With r2SCAN+SOC, we obtain for Pt3Al (space group P4/mbm) a N(E) within ~0.4 eV of E_F of 0.518 states/eV per atom.
Calculations on the (001) surface of Pt2AuAg8 (space group C2/m) (12.2 Å film) with optB88-vdW (remark: doubtful: it includes the strain energy of another functional's geometry) yield a surface energy γ of 1.48 J/m^2.
With PBEsol, we obtain for Co3NiAg2Al6 (space group I4mm) a net spin moment of 0.07 Bohr magnetons per atom.
With PBEsol, we obtain for the (100) surface of CaAu2Al (space group Pnma) (3.7 Å film) a surface energy γ of 1.08 J/m^2.
Calculations on an As atom occupying an O lattice site (As_O) (site 1 of 2) in Cu4O3 (space group I41/amd) (1 in 12) with PBEsol+DMFT yield a max. long-lived d moment (PM state) of 0.777 μB and an instantaneous d-shell moment (maximum over sites) of 0.946 μB.
With BEEF-vdW, we obtain for the (100) surface of Sc3Mo4 (space group I4/mmm) (7.9 Å film) an electron work function of 3.66 eV.
Calculations on a Pb atom occupying an As lattice site (Pb_As) (next to 2 Si) in Ba3Si2As4 (space group C2/c) (1 in 16) with PBEsol yield a M_tot per cell of 1 μB and a maximum spin magnetic moment on a single atom of 0.192 μB.
Calculations on an Ir atom occupying a Co lattice site (Ir_Co) (site 3 of 3) in Mn3Co5Ni2 (space group P4/mmm) (10% Ir) with PBEsol (remark: not the ground state) yield a N(E) within ~0.4 eV of E_F of 1.399 states/eV per atom, a near-E_F spin polarization of -3.88 %, a M_tot per cell of 17.95 μB and a maximum spin magnetic moment on a single atom of 1.728 μB.